First-principles data

* cesium ruthenium arsenide (CsRu₂As₂) (space group I4/mmm, no. 139), (101) facet, film 7.7 angstroms in thickness: r²SCAN+D3(BJ)-ATM work function φ 3.8 eV
* strontium zirconium tin oxide (Sr₂ZrSnO₆) (space group P2₁/c, no. 14): rigid-ion Morse (force field) volume 14 Å^3/atom
* intermetallic Ir₄CuAl₅ (110) surface (space group P4/mmm, no. 123), film 8.4 angstroms in thickness: r2SCAN surface energy σ 1.9 J/m2
* barium tantalum oxide (Ba₂Ta₂O₇) (space group C2/m, no. 12), (110) facet, film 6.2 angstroms in thickness: MACE-MPA-0 (machine-learned potential) surface energy σ 0.5 J/m2
* nickel indium phosphide (Ni₅InP) (space group P4/mmm, no. 123), S(P) center, 1/4 substitution: HSE06 substitution energy E_sub 1.0 eV
* CsK2At3 (space group P-3m1), (10-10) surface, 13.5 Å film: HSE06 calculated direct gap Eg,dir 2.980 eV
* intermetallic BaAgZn₂ (112̄0) surface (space group R3̄m, no. 166), film 6.7 angstroms in thickness: MACE-MPA-0 (machine-learned potential) surface energy σ 0.6 J/m2
* intermetallic YPtAg (010) surface (space group Cmcm, no. 63), film 9.5 angstroms in thickness: rev-vdW-DF2 work function φ 2.9 eV